With ωB97X-D3(BJ), we obtain for gaseous Ru(PMe3) (name: (trimethylphosphine)ruthenium) a ruthenium–phosphorus distance of 2.162 Å.